Computed values

When NiAg₅Au₂In₁₆ (space group No. 23) is calculated with r2SCAN, the ρ_calc is 8.941 g/cm^3, the average distance from each atom to its closest neighbor is 2.858 Å, the mean bond length at the Ag site for 10-fold coordination is 2.936 Å and the mean bond length at the Ni site for 10-fold coordination is 2.802 Å.